Computed values

When CaY2Ni4Al2 in C2/m is calculated with DFT-r2SCAN, the Ca-site Vzz is -3.49 ×10²¹ V/m², the calcium electric field gradient (EFG) asymmetry parameter is 0.07, the abs(CQ) for Ca is 3.45 MHz, the highest pure quadrupole resonance frequency of calcium is 0.738 MHz, the Y-site Vzz is -6.22 ×10²¹ V/m² and the yttrium electric field gradient (EFG) asymmetry parameter is 0.73. We ran DFT-r2SCAN on YNiRh2Si2 in Imma and found that its Y-site Vzz is -4.96 ×10²¹ V/m², its yttrium electric field gradient (EFG) asymmetry parameter is 0.14, its Ni-site Vzz is -1.40 ×10²¹ V/m², its nickel electric field gradient (EFG) asymmetry parameter is 0.40, its abs(CQ) for Ni is 5.48 MHz and its highest pure quadrupole resonance frequency of nickel is 2.81 MHz.